DFT results

At the HISS level, O-vacancy defect near the interface of an amorphous SiO2 film on amorphous InGaZnO4 (0.8 Å into the amorphous InGaZnO4 from interface 1) (remark: one site in one model; one charge is only metastable; the glass itself may hold the carrier; includes a wider rearrangement of the stack; an unsure charge correction; a lower structure may be missing; the same calculation in HSE06 missed its lab check) shows a thermodynamic charge-state transition energy (+2/0) measured from the valence band top of amorphous InGaZnO4 of 3.92 eV.
According to DD-PBE0 on r2SCAN+rVV10 geometries, the 8-formula-unit BaTiO3 perovskite supercell with 6 Ca substituted for Ba and 6 Zr for Ti (one quasi-random cell, stress-free, space group Cc) (remark: not checked against measurements) has a calculated bandgap energy of 5.11 eV.
At the RPBE on r2SCAN geometries level, In diffusion by exchange with a vacancy in TaN (P-6m2) (on N's site, paired with a vacancy of N) (remark: the same calculation in r2SCAN missed its lab check; may not be converged with the cell's size; a structure wasn't relaxed in its final electronic state) shows an activation energy of diffusion at a fixed vacancy concentration of 2.90 eV.
According to r2SCAN+SOC + a Boltzmann size-effect model, LaCu2Si2 (I4/mmm) (averaged over orientations, single crystal with fully diffuse surfaces) (remark: not checked against measurements; its bulk resistivity comes from a calculation that missed its lab check) has a film resistivity ρ at t = 5 nm, T = 295 K of 27.1 micro-ohm cm, a film resistivity ρ at t = 10 nm, T = 295 K of 20.2 micro-ohm cm, a film resistivity ρ at t = 20 nm, T = 295 K of 16.5 micro-ohm cm and a film resistivity ρ at t = 50 nm, T = 295 K of 14.2 micro-ohm cm.
According to ωB97X-D3(BJ), the product complex of the gas-phase ligand exchange Hf(N(CH3)2)4 + AlCl3 → Hf(N(CH3)2)3Cl + Al(N(CH3)2)Cl2 (singlet) has a Hf–N separation for the bond that undergoes scission in the reaction of 2.34 angstrom, a Mayer bond order of the Hf–N bond broken in the reaction of 0.47, an Al–Cl separation for the bond that undergoes scission in the reaction of 4.88 angstrom, a Mayer bond order of the Al–Cl bond broken in the reaction of 0.00, a Hf-Cl bond distance (bond that forms during the reaction) of 2.43 angstrom and a MBO of the Hf–Cl bond that forms in the reaction of 1.03.
According to PBEsol, diffusion of the pair of substitutional Si and a vacancy on Ti sites along the Σ13 (510)[001] symmetric tilt grain boundary in rock-salt TiN (remark: not checked against measurements) has a diffusion barrier along [1-50] of 4.14 eV.
At the HSE06 level, substitutional N on the O site complexed with substitutional Y on the Hf site in hafnon (HfSiO4) (charge 0, spin 1, about Cs symmetry, nucleus: O with 1 Si at 1.63 Å and 2 Hf at 2.13 to 2.29 Å, 2.59 Å from the atom with the most spin, mean of 2 alike) shows a principal component of A(¹⁷O) with the smallest absolute value of -2.77 MHz, an intermediate-magnitude principal value of the ¹⁷O hyperfine tensor of -2.91 MHz, a ¹⁷O principal hyperfine coupling constant (largest in magnitude) of -20.7 MHz and a core-polarisation term of the isotropic ¹⁷O HFCC of 4.68 MHz.
According to PBEsol, a Ruddlesden-Popper Sr5Ti4O13 supercell (2 f.u.) in which Zr replaces 1 of the Ti atoms (stress-free, space group P1, the ideal Ruddlesden-Popper cell's axes a ≤ b, single domain at 0 K and fixed strain) (remark: the same calculation in r2SCAN+rVV10 missed its lab check; functionals disagree on whether it's polar; seems to include a switch that may be irreversible; the cell is polar, so this may be a frozen ferroelectric's response) has a b-axis relative permittivity between −1 and +1 MV/cm of 166, a field-induced polarization at 1 MV/cm along the b axis, for the stiffer field polarity of 11.69 μC/cm2, an energy stored per unit volume in a 1 MV/cm field along the stiffer of the ±b directions of 4.61 J/cm³, a field-induced polarization at 1 MV/cm along b in the softer sense of 17.62 μC/cm2 and an ESD at 1 MV/cm along b (softer bias polarity) of 4.60 J/cm³.
At the LC-ωPBE-D3(BJ)/SMD//B3LYP-D4 with no outer waters and a literature proton hydration energy level, the aqueous equilibrium [Ba(C6H5O7)(H2O)5]⁻ + 2 H2O ⇌ [Ba(C6H5O7)(OH)(H2O)6]²⁻ + H⁺ (ligand, in any protonation state: citrate) (remark: the same calculation in ωB97M-V/SMD missed its lab check; the method's mean absolute error on like measurements is 4.1 log units) shows an acidity constant pK_a at 25 °C of 23.7.
At the HISS level, a Ga vacancy near the Al2O3/As-terminated In0.5Ga0.5As(001) interface (5.4 Å into the In0.5Ga0.5As from interface 2, the lower As-terminated (001) face of In0.5Ga0.5As against Al2O3, at a site bonded to 4 As) (remark: one site in one model; the defect moves or rebonds away from this site; includes a wider rearrangement of the stack; the same calculation in HSE06 missed its lab check) shows an effective correlation energy U_eff at charge state -1 of 0.72 eV and an effective correlation energy U_eff at charge state -2 of -0.23 eV.
According to HSE06, substitutional vanadium on the Si site in beta-Si3N4 (charge 0, spin 1/2, about Cs symmetry, nucleus: Si with 4 N at 1.72 to 1.74 Å, 3.05 Å from the atom with the most spin, mean of 2 alike) has a spin density integrated over the atom's Voronoi cell of 0.005 electrons, a local s-channel spin population (PAW-sphere projection) of 0.002 electrons, a p-orbital spin population in the atom's PAW sphere of 0.002 electrons and a d-orbital spin population in the atom's PAW sphere of 0.001 electrons.
According to rev-vdW-DF2, an ordered monolayer of the carboxylic acid C8H8O2 (R-COOH → RCOO* + ½ H2, R = benzyl) on bare (111)-oriented gold surface (3.92 molecules per nm², 2 per cell) (remark: this kind of calculation missed its lab check; without the herringbone reconstruction) has a molecular layer thickness, taken as the vertical distance from the uncoated surface's top atom to the layer's top atom, H not counted of 6.7 angstrom.